Calculations on an O atom (in C3H8ClOSi; bonded to H and Si; donating an H bond to O) of the adsorbed product of the step O-Si(nPr)Cl2* + H2O → O-Si(nPr)Cl(OH)* + HCl (earlier: Si(nPr)Cl3 binds at O-H and loses Cl as HCl) on amorphous SiO2 bearing 4.1 OH groups per square nanometer (θ = 0.69 nm⁻²) with PBEsol ΔSCF on r2SCAN+rVV10 geometries (remark: not checked against measurements; one small patch, and a learned potential made the glass; the surface is metastable, as it has a lower form; the product may have lower forms) yield an O 1s chemical shift referenced to the oxygen atom bonded to 2 H in the free H2O molecule of -1.77 eV.

With r2SCAN+rVV10, we obtain for Ru(EtCp)2 adsorbed on bare Ru(0001) (coverage 0.99 per nm², reacted: split into RuC14H16 (on Ru) and 2 × H (on Ru), 2 C-H bonds opened) (remark: this method missed its lab check; other products may be lower) a reactive chemisorption energy, gas-phase reference (negative = exothermic) of -2.80 eV.

With r2SCAN+rVV10//rev-vdW-DF2, we obtain for the reaction Co(Me-amd)2* → Co(CH3NC(CH3)NCH2)(Me-amd)* + H* on Co(0001) (Me-amd: N,N'-dimethylacetamidinate) (remark: the same calculation in rev-vdW-DF2 missed its lab check; its magnetic state may differ from rev-vdW-DF2's; may be bound too weakly, as this method favours another spin) a forward barrier E_a,fwd, referenced to the adsorbed reactant of 0.83 eV and an apparent activation energy relative to the gas-phase reactant of -2.72 eV.

With r2SCAN meta-GGA, we obtain for a Zn atom (bonded to 5 O; 2.80 Å from the defect) at interstitial H (charge +1; as a hydroxyl; nearest metals In at 2.5 Å, In at 2.7 Å, Zn at 2.8 Å, In at 2.9 Å and In at 3.0 Å) in amorphous In-Ga-Zn-O (In:Ga:Zn = 5:1:3) (remark: not checked against measurements; a learned potential made the glass; without the cell's charged background, about 0.2 eV higher per unit of positive charge; with the core hole its sign may differ) an initial-state Zn 1s core-level binding energy shift relative to the Zn average in the defect-free film of -0.03 eV and an initial-state Zn 1s core-level binding energy shift relative to the same atom in the defect-free structure of 0.09 eV.

With HSE06 (relaxed in HSE06), we obtain for interstitial O in amorphous InGaZnO4 (at a site where it rests at charge 0 as a peroxide ion, with O bonded to Ga at 1.95 Å, In at 2.29 Å, and O bonded to Ga at 1.90 Å, Zn at 1.97 Å) (remark: a learned potential made the glass; not checked against measurements, and a related check on crystals missed; one site in one model) a transition level ε(-/0) measured down from the CBM of 0.28 eV, a transition level ε(2-/-) measured down from the CBM of 1.43 eV, a transition level ε(2-/0) measured from the VBM of 1.67 eV, an acceptor ionization energy (-/0) of 2.24 eV and a transition level ε(2-/-) measured from the VBM of 1.10 eV.

Calculations on the reaction O-H* + Hf(NMe2)4 → O-Hf(NMe2)3* + HNMe2 (first ligand exchange) on hydroxylated monoclinic HfO2(001) with 7.6 bridging OH/nm² (slab model with a 1.06 nm² lateral cell) with ωB97M-V//r2SCAN+rVV10 (remark: r2SCAN+rVV10 missed its lab check on barriers; a barrierless path may exist; a lower path may exist; crowded by its periodic images) yield a ΔE‡ (from the adsorbed state) of 0.24 eV, an apparent barrier referenced to separated reactants of -2.51 eV and a reverse barrier from the adsorbed products of 0.40 eV.

Calculations on gaseous WF3Cl2⁻ (anion of: dichlorotrifluorotungsten) with ωB97M-V//ωB97X-D3(BJ) yield a ground-state multiplicity of 3.

Calculations on the aqueous conversion of [Co(HPO4)(H2O)5]⁺ (octahedral, singlet, ligand bound by 1 phosphoryl O, protonated at phosphoryl O) to [Co(H2PO4)(OH)(H2O)4]⁺ (octahedral, singlet, ligand bound by 1 phosphoryl O, protonated at phosphoryl O ×2) (balanced by liquid water; ligand, in any protonation state: phosphate) with ωB97M-V/SMD//B3LYP-D4 with no outer waters (remark: not checked against measurements) yield a Gibbs energy change under standard-state conditions at 25 °C of -10.3 kJ mol⁻¹.

With PBEsol + Boltzmann transport with a constant mean free path, we obtain for D023-Ga3Zr (r2SCAN-relaxed structure) (remark: the same calculation in r2SCAN missed its lab check; so anisotropic that a polycrystal's value can lie far from the mean) a normal Hall coefficient at 295 K (low field along a, negative for n-type conduction) of -2.20 ×10⁻¹⁰ m³/C, a normal Hall coefficient at 295 K in a weak magnetic field parallel to c (negative for n-type conduction) of -0.338 ×10⁻¹⁰ m³/C and an ordinary Hall coefficient R_0 in the weak-field limit at 295 K, averaged over directions (negative for electron-like carriers) of -1.58 ×10⁻¹⁰ m³/C.

Calculations on cyclo[CH2CH2CH2CH2CH]_ads → cyclo[CH2CH2CH2CHCH]_ads + H_ads at the tungsten (110) surface with RPBE//rev-vdW-DF2 (remark: not checked against measurements) yield a reaction energy at infinite separation of the adsorbed species of -0.68 eV.

Calculations on the gas-phase DI channel e⁻ + CF2Br2 → 2e⁻ + CF2Br⁺ + Br with B2GP-PLYP-D3(BJ)//ωB97X-D3(BJ) (remark: this method's mean absolute error is over its lab check's limit) yield a thermochemical threshold at 0 K of 11.00 eV.

With LAK on r2SCAN geometries, we obtain for a Zn atom (bonded to 4 O; 3.14 Å from the defect) at an O vacancy (charge +2; the missing O was bonded to 1 Ga and 3 Zn; nearest metals Ga at 2.1 Å, Zn at 2.2 Å, Zn at 2.4 Å, Zn at 3.1 Å and Zn at 3.1 Å) in amorphous Ga-Zn oxide (Ga:Zn = 1:2) (remark: such values missed their lab check; a learned potential made the glass; the sign means little, as η is near 1) a ⁶⁷Zn quadrupole coupling constant (C_Q) of -20.2 MHz.

With r2SCAN-D4//ωB97X-D3(BJ), we obtain for gas-phase OH⁺ formation via e⁻ + PH2(OH) → PH2 + OH⁺ + 2e⁻ (remark: not checked against measurements) a thermochemical threshold at 0 K of 16.57 eV.

With r2SCAN + a Boltzmann size-effect model, we obtain for B2 ZnRh (J ⟂ [001] within the (110) surface plane, single crystal, Fuchs-Sondheimer-type diffuse surfaces with p = 0) (remark: not checked against measurements; its bulk resistivity comes from a calculation that missed its lab check) a ρ(295 K) of a square wire, w = h = 5 nm of 19.2 uOhm cm, a ρ(295 K) of a square wire, w = h = 10 nm of 11.8 uOhm cm and a ρ(295 K) of a square wire, w = h = 20 nm of 8.02 uOhm cm.

With r2SCAN + SOC, we obtain for ThCr2Si2-type Pd2LaAs2 (r2SCAN-relaxed structure) a ρλ along the a axis at constant λ of 22.1 ×10⁻¹⁶ Ω m², a (ρ₀λ)_c, constant mean free path of 14.7 ×10⁻¹⁶ Ω m² and a product of bulk resistivity and electron mean free path ρ_0λ (constant λ, conductivity averaged over directions) of 18.9 ×10⁻¹⁶ Ω m².

Calculations on the gas-phase reaction HfF(NMe2)3 → Hf(NMe2)3 + F with a collision-limit estimate on ωB97M(2)//PBE0-D3(BJ) (remark: not checked against measurements) yield a log10 of the upper-bound first-order rate constant (s⁻¹) in the high-pressure limit at 200 °C of -57.8, a log10 of the upper-bound first-order rate constant (s⁻¹) in the high-pressure limit at 300 °C of -44.7 and a log10 of the upper-bound first-order rate constant (s⁻¹) in the high-pressure limit at 400 °C of -35.5.

With r2SCAN+rVV10, we obtain for the etch step HBr(g) → Br (on 1 Ru) + H (on 1 O) (HBr splitting its H-Br bond, starting over Ru and O) on unpassivated RuO2(110) surface (periodic surface cell, 1.18 nm² in area) (remark: not checked against measurements; no saddle was found; r2SCAN+rVV10's magnetism here may be an artefact) an activation energy from the initial state of 0.00 eV.

Calculations on bis(ethylcyclopentadienyl)ruthenium adsorbed on a full inhibitor layer of butylphosphonic acid (bound by BuPO3H2 + OH* → PC4H10O3* + H2O; 4.5 per nm²) on hydroxylated m-ZrO2(-111) with 4.5 bridging OH/nm² (1.33 nm² of surface per supercell) with ωB97M-V//r2SCAN+rVV10 (remark: not checked against measurements; the reference layer relaxed to a lower form) yield an adsorption energy for molecular (undissociated) adsorption, negative if favourable of -0.98 eV.

With r2SCAN meta-GGA, we obtain for C at an interstitial site neighboring a substitutional Ga impurity in Si (ground-state configuration in each charge state) a minimum eigenvalue of the elastic dipole tensor P(q = -1), electron chemical potential at the VBM (positive for a defect that expands the host) of -6.1 eV, an intermediate principal value of the elastic dipole tensor (positive = expansive) for charge state -1, Fermi level at the VBM of 6.3 eV and a P_max(q = -1, E_F = E_VBM), largest eigenvalue of the elastic dipole tensor (positive = expansion) of 17.4 eV.

Calculations on the reaction Mo(CH3C(CH2)(CH3)N)* → Mo* + CH3C(CH2)(CH3)N* on Si-terminated tetragonal MoSi2(112) with harmonic transition-state theory on RPBE//rev-vdW-DF2 (remark: the surface itself rearranges; no saddle, and the path may rise further) yield a log10 of the backward rate constant in site⁻¹ s⁻¹ at 300 °C and unit coverages of 4.3.

With r2SCAN with semicore states, we obtain for an O atom (bonded to 2 Ga and 1 Zn at 1.83 to 2.07 Å) in amorphous In-Ga-Zn-O (In:Ga:Zn = 1:4:1) (non-defective cell, melt-quench realization 1) (remark: such values missed their lab check; a learned potential made the glass) a nuclear quadrupole coupling constant C_Q of ¹⁷O of 4.78 MHz.

Calculations on an O atom (bonded to 2 In and 2 Zn; 3.48 Å from the defect) at an O vacancy holding two H (charge 0; as two H on metals; the missing O was bonded to 1 Ga and 3 Zn; nearest metals Zn at 2.0 Å, Zn at 2.1 Å, Ga at 2.6 Å, Zn at 2.8 Å and Zn at 3.3 Å) in amorphous In-Ga-Zn-O (In:Ga:Zn = 1:3:6) with r2SCAN meta-GGA (remark: such values missed their lab check; a learned potential made the glass) yield a nuclear quadrupole coupling constant C_Q of ¹⁷O of 2.04 MHz and an EFG asymmetry parameter η of 0.80.

Calculations on dissolved Ru in TaC (space group Fm-3m) (rich limits set by the pure elements or spontaneous vacancies, ignoring other compounds) with r2SCAN meta-GGA (remark: this method missed its lab check) yield an equilibrium E_a for Ta-vacancy-assisted diffusion from the ground-state site, Ta-rich of 7.11 eV, an activation energy for C-vacancy-mediated diffusion at equilibrium under Ta-rich conditions, referenced to the most stable site of 5.31 eV, an activation energy for Ta-vacancy-mediated diffusion at equilibrium under C-rich conditions, referenced to the most stable site of 6.48 eV and an equilibrium E_a for C-vacancy-assisted diffusion from the ground-state site, C-rich of 7.20 eV.

With PBE0-D3(BJ)//ωB97X-D3(BJ), we obtain for the gas-phase dissociative electron attachment e⁻ + Ge(hmds) → Ge + hmds⁻ (hmds: bis(trimethylsilyl)amido) (remark: not checked against measurements; an atom's spin-orbit lowering may be too small) a thermochemical threshold at 0 K of 1.29 eV.